Calculated properties

formula	system	functional	remark	result
polar orthorhombic (Pca21) ZrO$_{2}$ with Nd on 6.25% of the cation sites and compensating vacancies on 1.56% of the O sites	uniform switching through the tetragonal structure, (001) film, ε$_{biax}$ = 0%, one quasirandom Zr$_{30}$Nd$_{2}$O$_{63}$ cell	HSE06 on r²SCAN+rVV10 geometries	4f levels left out	calculated electronic band gap (at the transition state) 5.02 eV
Al$_{0.75}$Sc$_{0.25}$N in the sodium chloride structure with Ti occupying 8.33% of the cation positions and C occupying 8.33% of the anion positions	σ = 0, single SQS configuration, Al$_{32}$Sc$_{12}$Ti$_{4}$C$_{4}$N$_{44}$	HSE06 on r²SCAN+rVV10 geometries	this method missed its lab check	calculated electronic band gap (counting any defect levels) 1.71 eV
antipolar orthorhombic (Pbca) Hf0.5Zr0.5O2 with Sr on 3.12% of the cation sites and compensating vacancies on 1.56% of the O sites	clamped to the polar phase's (111) plane at -2% biaxial strain, in its own lowest orientation, one quasi-random Zr16Hf15SrO63 cell	r²SCAN	not checked against measurements	calculated electronic band gap (counting any defect levels) 4.52 eV
Hf$_{0.5}$Zr$_{0.5}$O$_{2}$ (orthorhombic, Pca21, polar) with 1.56% of the anions replaced by Se	σ = 0, single SQS configuration, Hf$_{16}$Zr$_{16}$O$_{63}$Se	r²SCAN	not checked against measurements	calculated electronic band gap (counting any defect levels) 3.48 eV